Simulation summary

Sr8O7 in Fm-3m by r2SCAN+rVV10 -> bulk modulus 81 GPa
CdBeO2 in I-42d by hybrid DFT (HSE06) -> calculated least direct gap 3.00 eV
Sc6HfZr2N6 in P-31m, (2-1-11) surface by r2SCAN+rVV10 -> surface energy 1.92 J/m2
PtSbAs(100) slab in Pnma by DFT (r2SCAN) -> surface energy 0.83 J/m2
K2CaSnO4(10-1) slab in P2/c by DFT (r2SCAN) (remark: on (10−1), next to Ca, K and O) -> barrier to splitting adsorbed H2 in r2SCAN 0.34 eV, barrier to splitting gaseous H2 in r2SCAN 0.24 eV, energy of H2's fragments side by side in r2SCAN 0.22 eV, transition-state energy for splitting H2 in r2SCAN 0.24 eV
B2AsPS6 in R3 by r2SCAN+rVV10 -> magnetic moment 0.00 μB/atom
ZnO in Pm-3n by DFT (r2SCAN) -> calculated least direct gap 1.38 eV [experiment: ZnO (hexagonal, P63mc): band gap = 3.35 eV]
CuAu4(0001) slab in R-3m by DFT (r2SCAN) -> surface energy 0.77 J/m2 [experiment: Cu0.2Au0.8 (alloy): mean surface energy = 1.14 J/m² (1123 K)]